| crystal | space group | system | functional | result | experiment |
|---|---|---|---|---|---|
| Al$_{3}$As$_{2}$Sb | No. 44 | - | PET-MAD-S 1.6+D3(BJ) (machine-learned potential) | frequency of the lowest Γ-point optical mode (negative values denote imaginary frequencies) 76.95 cm-1 | - |
| zinc-blende AlP | F-43m | +1.5% uniaxial strain along [001] | DFT (PBE) | frequency of the lowest Γ-point optical mode (negative values denote imaginary frequencies) 423.3 cm-1; mean high-frequency relative permittivity 8.175; zero-frequency electronic refractive index (directional average) 2.859; birefringence (n$_{e}$ − n$_{o}$) 0.019 | unstrained AlP (F-43m): electronic permittivity 7.5 (300 K), refractive index 2.95 (at the band-gap energy) |
| Na$_{2}$NiO$_{2}$ | No. 71 | uniaxially strained by +3% along [100], zero transverse strain | DFT-LDA | frequency of the lowest Γ-point optical mode (negative values denote imaginary frequencies) 143.8 cm-1 | - |
| Mg$_{6}$AuSb | No. 38 | - | PET-OMat-S (machine-learned potential) | frequency of the lowest Γ-point optical mode (negative values denote imaginary frequencies) 41.65 cm-1 | - |
| GeSi$_{2}$ | No. 12 | -1.5% biaxial strain parallel to (001) | GFN1-xTB (tight binding) | frequency of the lowest Γ-point optical mode (negative values denote imaginary frequencies) 83.49 cm-1 | - |
| α-quartz SiO$_{2}$ | No. 152 | - | PET-OMat-S+D3(BJ) (machine-learned potential) | frequency of the lowest Γ-point optical mode (negative values denote imaginary frequencies) 125.2 cm-1 | - |
| ordered Ga$_{0.5}$Al$_{0.5}$N | No. 156 | +2% biaxial strain parallel to (0001) | DFT (PBEsol) | frequency of the lowest Γ-point optical mode (negative values denote imaginary frequencies) 184.9 cm-1 | - |
| La$_{2}$NiAlO$_{6}$ | No. 148 | - | PET-OMat-S (machine-learned potential) | frequency of the lowest Γ-point optical mode (negative values denote imaginary frequencies) 78.09 cm-1 | - |
| HfZr$_{2}$N$_{3}$ | No. 71 | - | DFT (PBEsol) | frequency of the lowest Γ-point optical mode (negative values denote imaginary frequencies) 140.3 cm-1 | - |
| CdSc2S4 | I-4 | - | PET-OMAD-S+D3(BJ) (machine-learned potential) | frequency of the lowest Γ-point optical mode (negative values denote imaginary frequencies) 68.06 cm-1 | - |
| GeSi$_{5}$ | No. 119 | - | DFT (PBEsol) | frequency of the lowest Γ-point optical mode (negative values denote imaginary frequencies) 106.4 cm-1 | - |
| MoSe2 | - | sheet, -2% biaxial strain in its plane | Stillinger-Weber (force field) | frequency of the lowest Γ-point optical mode (negative values denote imaginary frequencies) 166.9 cm-1 | - |
| Fe$_{6}$CoPt | No. 123 | - | EAM (force field) | frequency of the lowest Γ-point optical mode (negative values denote imaginary frequencies) 102.0 cm-1 | - |
| PdCuNiSn | No. 216 | - | PET-OMat-S (machine-learned potential) | frequency of the lowest Γ-point optical mode (negative values denote imaginary frequencies) 131.2 cm-1 | - |
| GaAlB$_{2}$N$_{4}$ | No. 8 | - | MACE-MPA-0 (machine-learned potential) | frequency of the lowest Γ-point optical mode (negative values denote imaginary frequencies) 179.6 cm-1 | - |
| InGaS$_{3}$ | No. 155 | - | MACE-MPA-0 (machine-learned potential) | frequency of the lowest Γ-point optical mode (negative values denote imaginary frequencies) 57.57 cm-1 | - |
| BiCuSeO | No. 129 | pressurized to 4 GPa | PET-OMat-S+D3(BJ) (machine-learned potential) | frequency of the lowest Γ-point optical mode (negative values denote imaginary frequencies) 65.15 cm-1 | - |
| WMoTe4 | - | sheet, -0.8% biaxial strain in its plane | DFT (PBE) | frequency of the lowest Γ-point optical mode (negative values denote imaginary frequencies) 73.23 cm-1 | - |
| Al2InGa3As6 | P31m | -0.8% biaxial strain in the (0001) plane | DFT (PBEsol) | frequency of the lowest Γ-point optical mode (negative values denote imaginary frequencies) 52.12 cm-1 | - |
| gamma-P$_{3}$N$_{5}$ | - | +1.2% biaxial strain parallel to (001) | DFT (PBEsol) | frequency of the lowest Γ-point optical mode (negative values denote imaginary frequencies) 242.3 cm-1; mean high-frequency relative permittivity 5.358; zero-frequency electronic refractive index (directional average) 2.315 | - |
| BAlAsSb | R3m | - | PET-OMat-S (machine-learned potential) | frequency of the lowest Γ-point optical mode (negative values denote imaginary frequencies) 76.08 cm-1 | - |
| α-AlF$_{3}$ | - | - | DFT (PBEsol) | frequency of the lowest Γ-point optical mode (negative values denote imaginary frequencies) 86.66 cm-1; mean high-frequency relative permittivity 1.974; zero-frequency electronic refractive index (directional average) 1.405; birefringence (n$_{e}$ − n$_{o}$) 0.004 | refractive index 1.38 (at 589 nm) |
| SrTiO$_{3}$ | No. 99 | - | CHGNet 0.3.0 (machine-learned potential) | frequency of the lowest Γ-point optical mode (negative values denote imaginary frequencies) 90.68 cm-1 | - |
| Sn$_{4}$GeSiO$_{8}$ | No. 156 | - | SevenNet-0 (machine-learned potential) | frequency of the lowest Γ-point optical mode (negative values denote imaginary frequencies) -185.2 cm-1 | - |
| TaTe$_{2}$ | No. 194 | - | PBE+D3(BJ) | frequency of the lowest Γ-point optical mode (negative values denote imaginary frequencies) 21.55 cm-1 | - |
| Al4TeSeS2 | P3m1 | - | MACE-MPA-0+D3(BJ) (machine-learned potential) | frequency of the lowest Γ-point optical mode (negative values denote imaginary frequencies) 26.34 cm-1 | - |
| ScBiGa2O6 | R3 | - | SevenNet-0+D3(BJ) (machine-learned potential) | frequency of the lowest Γ-point optical mode (negative values denote imaginary frequencies) 122.6 cm-1 | - |
| Th$_{3}$Ge$_{2}$ | No. 127 | -2.25% biaxial strain parallel to (001) | PET-OMat-S (machine-learned potential) | frequency of the lowest Γ-point optical mode (negative values denote imaginary frequencies) 56.85 cm-1 | - |
| TiCoCuAl | No. 99 | - | PET-OMat-S (machine-learned potential) | frequency of the lowest Γ-point optical mode (negative values denote imaginary frequencies) 142.7 cm-1 | - |
| ordered Cd$_{0.5}$Zn$_{0.5}$O | No. 156 | +2.25% biaxial strain in (0001), no Poisson relaxation | DFT (PBE) | frequency of the lowest Γ-point optical mode (negative values denote imaginary frequencies) 72.85 cm-1 | - |
| HfS2 | - | sheet, +3% biaxial strain in its plane | DFT (PBEsol) | frequency of the lowest Γ-point optical mode (negative values denote imaginary frequencies) 141.6 cm-1 | - |
| B$_{4}$N$_{3}$P | No. 25 | - | PBE+D3(BJ) | frequency of the lowest Γ-point optical mode (negative values denote imaginary frequencies) -202.5 cm-1 | - |